Mg(Y) in Y3Al5O12 garnet was studied in DFT-HSE06, where its nearest-neighbour Mg–O distance, charge state +3 equals 1.98 angstrom, its magnitude of the Mg displacement from its lattice site for defect charge +3 equals 0.64 angstrom, its nearest-neighbour Mg–O distance, charge state +1 equals 2.16 angstrom, its magnitude of the Mg displacement from its lattice site for defect charge +1 equals 0.40 angstrom, its nearest-neighbour Mg–O distance, charge state 0 equals 2.12 angstrom and its magnitude of the Mg displacement from its lattice site for defect charge 0 equals 0.45 angstrom.